Simulation summary

compound & space group & theory & result \\
\hline
InGeSe3 & P-31m & Boltzmann equation in r2SCAN+rVV10 & r2SCAN BTE coherent share of κ_lat at room temperature 3.65 %; r2SCAN+rVV10 anisotropy ratio (max/min) of the lattice thermal conductivity at room temperature 3.58; worst-direction phonon thermal conductivity k_ph at room temperature (Boltzmann transport, r2SCAN) 1.28 W/(m·K); mode-averaged phonon linewidth normalized by frequency at room temperature in r2SCAN with van der Waals corrections 1.9 %; orientation-averaged phonon thermal conductivity at room temperature from r²SCAN Boltzmann transport calculations 3.47 W/(m·K) \\
hexagonal NaBeAs & P63/mmc & Boltzmann equation in r2SCAN+rVV10 & r2SCAN BTE coherent share of κ_lat at room temperature 0.76 %; ratio of largest to smallest principal lattice thermal conductivity at room temperature from the phonon Boltzmann equation at the r²SCAN level 4.70; worst-direction phonon thermal conductivity k_ph at room temperature (Boltzmann transport, r2SCAN) 3.17 W/(m·K); mean fractional phonon linewidth at room temperature from r²SCAN Boltzmann transport calculations 1.21 %; orientation-averaged phonon thermal conductivity at room temperature from r²SCAN Boltzmann transport calculations 10.99 W/(m·K) \\